Simulation summary

r2SCAN+rVV10 with HSE06 band edges predicts that a Ba4As2O(001) [I4/mmm]/MgS(100) [Fm-3m] junction has a valence band step from MgS to Ba4As2O of 0.638 eV and a conduction band step from MgS to Ba4As2O of -2.06 eV.